Tl5Cl3Br2 (space group C2/m, monoclinic) by hybrid DFT (HSE06) -> formation energy -1.02 eV per atom
LaCo2SiP (space group I4mm, tetragonal) by DFT-PBEsol -> lattice parameter a 3.929 Å, lattice parameter c 9.835 Å, theoretical density 6.910 g/cm^3, mean nearest-neighbour (NN) spacing 2.413 Å, shortest interatomic distance d_min 2.239 Å